Q: What does PBEsol give for tetragonal (P42/nmc) HfO2 with Y on 12.5% of the cation sites and compensating vacancies on 3.12% of the O sites (clamped to the polar phase's (111) plane at +2% biaxial strain, in its own lowest orientation, one quasi-random Hf28Y4O62 cell) (remark: not checked against measurements; the tetragonal cell is distorted, and is tetragonal only on average)?
A: The average high-frequency dielectric constant ε∞ is 4.99.

Q: What does HSE06 give for monoclinic (P21/c) Hf0.5Zr0.5O2 with Y on 12.5% of the cation sites, Ti on 6.25% of the cation sites and compensating vacancies on 3.12% of the O sites (stress-free, one quasi-random Hf13Zr13Y4Ti2O62 cell) (remark: not checked against measurements)?
A: The average high-frequency dielectric constant ε∞ is 4.29.

Task: estimate the r2SCAN result for Hf0.75Zr0.25O2:Ba (3.12 cat%) in the monoclinic P21/c phase with compensating V_O on 1.56% of sites (stress-free, one quasi-random Hf23Zr8BaO63 cell) (remark: not checked against measurements).
Answer: average high-frequency dielectric constant ε∞ 4.61

Task: estimate the r2SCAN result for polar orthorhombic (Pca21) ZrO2 with Al on 6.25% of the cation sites, Si on 3.12% of the cation sites and compensating vacancies on 1.56% of the O sites (stress-free, one quasi-random Zr29Al2SiO63 cell) (remark: not checked against measurements; the polar phase is strongly distorted).
Answer: average high-frequency dielectric constant ε∞ 4.87